An O atom (bonded to 1 In and 2 Ga; 2.99 Å from the defect) at an O vacancy (charge 0; the missing O was bonded to 1 In, 2 Ga and 1 Zn; nearest metals In at 1.2 Å, Ga at 1.7 Å, Ga at 2.3 Å, Zn at 2.6 Å and In at 3.6 Å) in a-InGaZnO4 cooled at a rate of 270 × 10¹² K/s was studied in LAK on r2SCAN geometries (remark: such values missed their lab check; a learned potential made the glass), where its C_Q(¹⁷O) equals 4.53 MHz. an extra Sn atom in hydrogenated amorphous silicon nitride (SiN:H) with 20% H (mean over cells' lowest sites) was studied in HSE06 on r2SCAN geometries (remark: not checked against measurements; the glass is a bond-switching model; the guest binds to a flaw of the glass in some cells), where its (+2/+4) CTL above the VBM equals 0.27 eV and its (0/+2) CTL above the VBM equals 2.17 eV. An inhibitor layer of CF3COOH (bound by CF3COOH → C2O2F3* + ½ H2) on bare TiN(100) (1.78 nm² cell) was studied in RPBE//r2SCAN+rVV10 (remark: r2SCAN+rVV10 missed its lab check on layers' densities and losses), where its saturation packing density, limited by available sites or by a loss of over 2.0 eV in energy gain relative to the first molecule equals 5.6 molecules per nm². HCHO adsorbed on the Al-terminated RuAl(100) surface was studied in optB88-vdW//rev-vdW-DF2 (remark: the same calculation in rev-vdW-DF2 missed its lab check on binding energies), where its harmonic Gibbs free energy of adsorption at 10 Pa and 200 °C equals -0.75 eV, its harmonic Gibbs free energy of adsorption at 10 Pa and 300 °C equals -0.50 eV and its harmonic Gibbs free energy of adsorption at 10 Pa and 400 °C equals -0.25 eV. Within ωB97M-V//ωB97X-D3(BJ), gaseous SnFBr (name: bromofluorotin) is found to have a Sn 5p contribution to the orbital occupied by the extra electron at the optimized anion geometry of 89 %, a Br 4p contribution to the orbital occupied by the extra electron at the optimized anion geometry of 5 % and an excess-electron orbital RMS radius (optimised anion) of 2.1 Å. Within RPBE ΔSCF on r2SCAN+rVV10 geometries, an S atom (bonded to H and C, and to Mo of the surface) of intact adsorbed PhSH on O-covered Mo(110) (0.50 ML, threefold sites, 2×1) (areal coverage of 0.89 per square nanometer) (remark: its lab check passed, but had no case like this) is found to have a S 2p3/2 binding energy (referenced to the Fermi level, calibrated to one measured line) of 163.90 eV. Within HSE06, a C vacancy near the interface of SiO2 on 4H-SiC(11-20) (5.3 Å into the 4H-SiC from interface 2, at a site bonded to 4 Si) (remark: one site in one model; a metastable level; this method missed its lab check; includes rebonding) is found to have an optical charge-transition level from charge -1 to -2, relative to the 4H-SiC VBM of 3.59 eV, an ionic relaxation energy in charge state -2 after a vertical transition from charge state -1 of 0.82 eV, an optical charge-transition level from charge -2 to -1, relative to the 4H-SiC VBM of 2.14 eV, an ionic relaxation energy in charge state -1 after a vertical transition from charge state -2 of 0.63 eV and a mass-weighted atomic displacement on charge capture or emission, ΔQ (-1/-2) of 4.2 amu^½ Å. The reaction [C6H5N]H* + Ru(EtCp)2 → [C6H5N]Ru(EtCp)* + EtCpH (Ru(EtCp)2 = bis(ethylcyclopentadienyl)ruthenium) at a full inhibitor layer of aniline (bound by aniline + OH* → C6H6N* + H2O; 3.9 per nm²) on amorphous Ta2O5 with 4.7 OH per nm² (1.27 nm² cell) was studied in r2SCAN+rVV10 (remark: a spectator ligand has slipped on or left its metal; an unconfirmed saddle; one patch of a glass that a learned potential made; the slab has a lower form), where its reacting H-C distance at the transition state equals 2.09 Å, its reacting Ru-N distance at the transition state equals 2.30 Å, its reacting N-H distance at the transition state equals 1.55 Å, its shortest of the 5 reacting Ru–C distances at the transition state equals 2.12 Å and its longest of the 5 reacting Ru–C distances at the transition state equals 2.20 Å. Within HSE06, a zinc interstitial defect in α-aluminum(III) oxide (chemical potentials referenced to the elemental phases) (remark: a lower state may be missing; not checked against measurements) is found to have a midgap formation energy of 5.42 eV, a stable charge state q at midgap E_F of 2 e, a formation energy in the +2 charge state with the Fermi level at the valence band maximum of -2.69 eV, a formation energy in the 0 charge state with the Fermi level at the valence band maximum of 10.46 eV and a formation energy in the -2 charge state with the Fermi level at the valence band maximum of 25.60 eV. Within PBEsol ΔSCF on HSE06 geometries, an O atom (bonded to 2 Hf at 1.93 to 1.94 Å with an angle of 154°; 5.7 Å from the defect's centre; 4.7 Å into the amorphous HfO2 from the interface) at an O vacancy (charge -1; spin moment 1 μB; 1.7 Å into the amorphous HfO2 from the interface) in a stack of a-HfO2/a-Al2O3 stack (remark: atoms' shifts narrowly missed their lab check; one small model of the interface; the mean of any spin-split line; includes a wider rearrangement of the stack) is found to have a ΔE_B(O 1s) referenced to the average line position inside the a-HfO2 layer without the defect of -0.40 eV. Within r²SCAN, indium on the hafnium site in monoclinic hafnium(IV) oxide (q = -1) (remark: such values missed their lab check) is found to have an initial-state O 1s ΔBE referenced to the defect-free host (1 atom, distance to defect center 2.1 Å, algebraic minimum over 2 nonequivalent sites at that distance) of -0.45 eV, an initial-state O 1s core-level binding energy shift relative to the pristine crystal for an atom 2.1 Å from the defect center (higher value of 2 inequivalent site types at that distance) of -0.39 eV, an initial-state O 1s ΔBE referenced to the defect-free host (1 atom, distance to defect center 2.2 Å, algebraic minimum over 2 nonequivalent sites at that distance) of -0.47 eV, an initial-state O 1s core-level binding energy shift relative to the pristine crystal for an atom 2.2 Å from the defect center (higher value of 2 inequivalent site types at that distance) of -0.28 eV, an initial-state O 1s ΔBE referenced to the defect-free host (1 atom, distance to defect center 2.3 Å, algebraic minimum over 2 nonequivalent sites at that distance) of -0.44 eV and an initial-state O 1s core-level binding energy shift relative to the pristine crystal for an atom 2.3 Å from the defect center (higher value of 2 inequivalent site types at that distance) of -0.28 eV. A Zn atom (neighbours O at 1.89, 1.89 and 1.93 Å; H at 1.86 Å; nearest metal Zn at 2.86 Å; 1.86 Å from the defect) at interstitial H (charge 0; as H on metal; nearest metals Zn at 1.7 Å, Zn at 1.9 Å, Zn at 2.7 Å, In at 2.8 Å and Zn at 2.8 Å) in amorphous phase of In-Ga-Zn-O with 1:3:2 cation stoichiometry was studied in HSE06 on r2SCAN geometries (remark: a learned potential made the glass; this form is never the stable one in HSE06), where its s-orbital spin population in the atom's PAW sphere equals -0.009 electrons, its p-electron spin moment of the atom within its PAW sphere equals 0.007 electrons and its l = 2 spin population in the atom's PAW augmentation sphere equals 0.036 electrons. Heusler LiAg2In (Fm-3m) was studied in RPBE + Boltzmann transport with electron-phonon scattering (remark: the same calculation in r2SCAN missed its lab check), where its resistivity due to electron-phonon scattering at 295 K equals 8.95 micro-ohm cm and its electron mean free path at 295 K, ρλ/ρ_ph equals 11.3 nm. Ge on S's site in free-standing monolayer 2H-MoS2 was studied in r2SCAN+rVV10 (remark: a lower bound, as the guest's own compounds aren't counted; not checked against measurements), where its formation energy at q = 0 under molybdenum-rich conditions with diamond-cubic germanium as the Ge source equals 2.07 eV and its formation energy at q = 0 under sulfur-rich conditions with diamond-cubic germanium as the Ge source equals 3.45 eV. CH3O(ads) → HCHO(ads) + H(ads) on NiSi(010) (Ni/Si termination, b < a < c) was studied in r2SCAN+rVV10//rev-vdW-DF2 (remark: not checked against measurements), where its ΔE_r (each adsorbed species calculated separately) equals -0.51 eV. Within GGA-PBEsol, S substituting for Mo at the coincidence interface of tetragonal MoSi2(110) with N-terminated wurtzite AlN(000-1) (1 solute per 0.71 nm², 4:9 surface unit cell match, twist angle 0.1°, AlN strain -2.8% and -3.1%) (remark: the same calculation in r2SCAN missed its lab check; an idealized interface, with no sites tried inside the AlN; the conductor would break within itself first; the fracture surfaces are metastable) is found to have a solute-induced change in the work of separation per solute atom in the Rice-Wang model, solute on the MoSi2 side after fracture (negative = embrittling) of -4.01 eV. A Ga atom (bonded to 4 O at 1.81 to 1.89 Å) (the 2nd highest in coupling of 3 such) in amorphous InGaO_x (In/Ga = 1/2) (quenched sample no. 2, free of defects) was studied in LAK on r2SCAN geometries (remark: such values missed their lab check; a learned potential made the glass), where its ⁷¹Ga quadrupole coupling constant (C_Q) equals -15.4 MHz. Within LC-ωPBE-D3(BJ)/SMD//B3LYP-D4 with no outer waters, the formation of trigonal-bipyramidal [Sc(OH)2(H2O)3]⁺(aq) from octahedral [Sc(OH)2(H2O)4]⁺(aq) (both singlets) (balanced with H2O(l)) (remark: not checked against measurements; a structure keeps a stray imaginary mode) is found to have a ΔG°(25 °C) of 8.7 kJ/mol. Within PBE0-D3(BJ)//ωB97X-D3(BJ), the gas-phase reaction Ru(dmpd)2 + Si(NH2)4 → Ru(NHSi(NH2)3)(dmpd) + Hdmpd (second reactant: a molecular model of an amino group; surface modeled: silicon nitride; Hdmpd: 2,4-dimethyl-1,3-pentadiene, dmpd: 2,4-dimethylpentadienyl) (remark: not checked against measurements; the saddle lies below the separated products) is found to have an activation enthalpy at 298 K relative to the separated reactants on the singlet surface of 66.6 kJ/mol. Within ωB97M-V//r2SCAN+rVV10, the reaction O-H* + Si(nPr)(OMe)3 → O-Si(nPr)(OMe)2* + MeOH (first ligand exchange) on hydroxylated α-cristobalite SiO2(101) with 4.9 single silanols per nm² (in-plane supercell area 1.63 nm²) (remark: not checked against measurements) is found to have an E_ads of the unreacted molecule (negative = bound) of -1.06 eV, an energy of reaction between isolated reactants and isolated products of -0.82 eV, an energy change from the separated reactants to the separated products, at the energetically preferred site found of -1.00 eV, an energy change from separated reactants to products still adsorbed on the surface of -1.23 eV and a desorption energy of the gas-phase product of 0.41 eV. Tetrakis(dimethylamido)hafnium adsorbed on a full inhibitor layer of ethanol (bound by EtOH → C2H5O* + ½ H2; 5.7 per nm²), less one molecule per cell, on Ru(0001) (clean surface) (in-plane cell area 1.57 nm²) was studied in optB88-vdW//r2SCAN+rVV10 (remark: not checked against measurements; the inhibitors move aside, over an unknown barrier), where its adsorption energy of the intact molecule, negative when bound equals -0.66 eV. Within PBEsol + defect scattering theory, off-center substitutional O at the Ru site in cubic ruthenium monosilicide (Pm-3m) (remark: not checked against measurements; may not be converged with the cell's size) is found to have a Δρ_0/c in the dilute limit of 11.0 μΩ cm per at.%. Within r2SCAN+rVV10, wurtzite AlN doped with B (25% of all cation sites), with the dopants restricted to alternating c-planes (Al36B12N48 cell at its equilibrium lattice parameters) is found to have an effective CN of Al of 3.9, a mean bond distance of Al to its bonded neighbours of 1.870 Å, an effective CN of B of 3.5, a mean bond distance of B to its bonded neighbours of 1.604 Å, an effective CN of N of 3.3 and a mean bond distance of N to its bonded neighbours of 1.760 Å. Within ωB97M-V//ωB97X-D3(BJ), the dissociative attachment process e + ZrClI → Cl + ZrI⁻ in the gas phase (remark: not checked against measurements) is found to have a thermochemical onset at 0 K of 4.07 eV.